Simulation summary

| crystal | space group | system | functional | remark | result | lab value |
|---|---|---|---|---|---|---|
| HfPdTe<sub>2</sub>S<sub>2</sub> | P2/m | - | r2SCAN | - | calculated density 6.915 g cm⁻³; mean nearest-neighbour (NN) spacing 2.590 Å; length of lattice vector a 6.080 Å; cell parameter along the b axis 3.747 Å; c 6.371 Å; lattice angle β of the conventional cell 91.50 deg | - |
| fcc Ti | - | - | revTPSS | - | DOS within ~0.2 eV of E<sub>F</sub> 1.623 states/eV per atom; average Fermi velocity 3.506 10⁵ m/s; Voigt–Reuss–Hill shear modulus 42.32 GPa; E<sub>VRH</sub> 113.3 GPa; C11 145.4 GPa; C12 102.5 GPa | Ti (P63/mmc): shear modulus = 45 GPa (polycrystal, 298 K, commercial purity, grade 1, typical, torsion); Ti (hcp, P63/mmc): Young's modulus = 120 GPa |
| GeSi3O8 | P321 | -1% biaxial strain in the (0001) plane | PBE | - | calculated electronic band gap 4.56 eV | - |
| CoWP | Pnma | +1% biaxial strain in the (001) plane | PBE | - | V/N 12.4 Å^3/atom | - |
| ordered InP<sub>0.5</sub>As<sub>0.5</sub> | R-3m | - | PW91 | - | formation energy -0.04 eV per atom | - |
| CuO | P4<sub>2</sub>/mmc | - | PBE | - | DOS within ~0.2 eV of E<sub>F</sub> 0.563 states/eV per atom; average Fermi velocity 2.927 10⁵ m/s | - |
| Cd2ZnCl6 | P-3m1 | +4.5% uniaxial strain along [11-20] | r2SCAN+D3(BJ) | doubtful | directional harmonic mean hole mass ⟨1/m<sub>h</sub>*⟩⁻¹ 1.361 m₀ | - |
| VSnS<sub>4</sub> | P2/m | - | HSE06 | not the ground state | calculated electronic band gap 0.00 eV | - |
| PbZnS<sub>2</sub> | P3m1 | - | r2SCAN+rVV10 | - | calculated electronic band gap 0.96 eV | - |
| HoVPd | P-62m | - | PBE | - | formation energy -0.25 eV per atom | - |
| Hf<sub>2</sub>ZrTiN<sub>4</sub> | C2/m | +4.5% shear strain between [001] and [010] | r2SCAN | - | DOS within ~0.2 eV of E<sub>F</sub> 0.357 states/eV per atom; ΔE vs. the undeformed cell 12.12 meV/atom; σ<sub>shear</sub> 7.622 GPa | - |
| Mo<sub>7</sub>Rh | Amm2 | - | SCAN | - | DOS within ~0.2 eV of E<sub>F</sub> 0.909 states/eV per atom | - |
| TiNi | P4/nmm | +3% biaxial strain in the (001) plane, other dimensions held | PBEsol | - | density of states at the Fermi level 1.426 states/eV per atom; average Fermi velocity 1.878 10⁵ m/s; ΔE vs. the undeformed cell 23.68 meV/atom | - |
| L-SbOF | Pnma | - | HSE06@PBE | - | calculated minimum direct band gap 4.550 eV | - |
| MgCd2Mn3Te6 | P4/mmm | at 2 GPa | PBE | - | total magnetic moment per atom 1.15 μB/atom | - |
| B3 HfN | - | - | PBEsol | - | DOS within ~0.2 eV of E<sub>F</sub> 0.328 states/eV per atom; average Fermi velocity 7.370 10⁵ m/s | - |
| PbFeZr<sub>2</sub>O<sub>6</sub> | P4/mmm | - | PBEsol | - | formation energy -2.10 eV per atom | - |
| Au | Im-3m | - | WC+SOC | doubtful | DOS within ~0.2 eV of E<sub>F</sub> 0.294 states/eV per atom | - |
| stannite-type CuZn<sub>2</sub>GaS<sub>4</sub> | - | +1% uniaxial strain along [001] | PBE+D3(BJ) | - | directional harmonic mean hole mass ⟨1/m<sub>h</sub>*⟩⁻¹ 0.442 m₀ | - |
| ordered W<sub>0.5</sub>Mo<sub>0.5</sub>S<sub>2</sub> | R3m | +1.5% biaxial strain in the (0001) plane | PBE+D3(BJ) | - | directional harmonic mean hole mass ⟨1/m<sub>h</sub>*⟩⁻¹ 0.597 m₀; ΔE vs. the undeformed cell 6.620 meV/atom; mean in-plane stress (negative in compression) 4.170 GPa | - |
| Pd<sub>3</sub>Ir | C2/c | - | LAK | - | calculated electronic band gap 0.00 eV | - |
| GaSb-I | - | +3% biaxial strain in the (001) plane, other dimensions held | PBEsol | - | ΔE vs. the undeformed cell 16.46 meV/atom; mean in-plane stress (negative in compression) 3.035 GPa | - |
| ordered Sn<sub>0.1</sub>Si<sub>0.4</sub>Ge<sub>0.5</sub> | I-4 | +0.8% uniaxial strain along [001] | PBEsol | - | calculated electronic band gap 0.44 eV | - |
| BaCaHfZrO<sub>6</sub> | I-4 | -1% biaxial strain in the (100) plane | r2SCAN | - | electron effective mass m* 1.18 m₀ | - |